Computed values

DFT-LDA run on InGaS₂, 2D form, +3% in-plane uniaxial strain perpendicular to the shortest lattice vector finished: theoretical minimum direct band gap = 1.714 eV